DFT results

crystal & symmetry & system & method & DOS near E$_{F}$ (about ±0.2 eV) [states/eV per atom] \\
\hline
BaNiGe2 & Cmcm & on the lattice of BaNiSn2 & HISS & 0.440 \\